Computed values

| crystal | case | functional | remark | result |
|---|---|---|---|---|
| SiO₂(101) surface (α-cristobalite) bearing 4.9 OH/nm² as single silanols | reaction O-HfCl3* + tBuOH → O-HfCl2(OtBu)* + HCl (co-reactant's ligand exchange; following O-H* + HfCl4 → O-HfCl3* + HCl; the grafted Hf is bonded to one O and one OH of the surface), 1.63 nm² cell | rev-vdW-DF2//r2SCAN+rVV10 | r2SCAN+rVV10 missed its lab check on barriers | activation barrier (from the adsorbed state) 0.75 eV; transition-state energy (relative to the separated reactants) -0.30 eV; reverse barrier (from the adsorbed products) 0.06 eV; overall barrier (largest rise from any state to a later one, desorption included) 1.09 eV |
| Si(100)-(2×1), with one H on each dimer atom | reaction SiH2I2 → SiH2I* + I* (opening one of the surface's Si-Si bonds), 1.18 nm² cell | rev-vdW-DF2//r2SCAN+rVV10 | r2SCAN+rVV10 missed its lab check on barriers | activation barrier (from the adsorbed state) 1.74 eV; transition-state energy (relative to the separated reactants) 1.35 eV |